r²SCAN gives iron aluminum germanide (Fe4AlGe) [P3m1, No. 156] a total magnetic moment per atom of 1.57 μ_B/atom.

r²SCAN+U predicts that calcium chromium fluoride (CaCrF5) [C2/c, No. 15] has a computed minimum direct band gap of 3.37 eV.

the study of a defect (r²SCAN, along one configuration coordinate) gives Co on the Al site (CoAl) in yttrium aluminum nitride (YAl7N8) [Cm, No. 8] a defect emission linewidth (FWHM) at T = 300 K of 0.52 eV and a HR factor of the defect of 7.0.

r²SCAN gives Mg2Ag6Al intermetallic [P42/mnm, No. 136] a total magnetic moment per atom of 0.00 μ_B/atom.

r²SCAN gives TaNi3 [Pmmn] a density of 12.36 g/cm^3, an energy above the convex hull of competing phases of -68 meV atom⁻¹, a cohesive energy of the solid of 5.82 eV/atom and an electronic DOS g(EF) of 0.59 per eV per atom.

r²SCAN gives Cd31TiO16Te16 [C2, No. 5] a density of 6.36 g/cm^3, an energy above the convex hull of competing phases of 173 meV atom⁻¹, a cohesive energy of the solid of 2.69 eV/atom and an electronic DOS g(EF) of 0.04 per eV per atom.

r²SCAN+rVV10 gives manganese palladium telluride (MnPdTe4) [C2/m, No. 12] a non-dispersion part of the exfoliation energy of 11.9 meV Å⁻².

r²SCAN predicts that Ba3Ti3O6(BO3)2 [P-62m, No. 189] has a density of 4.99 g/cm^3, an energy above the convex hull of competing phases of 14 meV atom⁻¹ and a cohesive energy of the solid of 6.55 eV/atom.